DFT results

r2SCAN+rVV10 gives rhombohedral Ba2BiO6Os [R-3] (at 6 GPa) (remark: not the ground state) a magnetic moment of 0.30 Bohr magnetons per atom.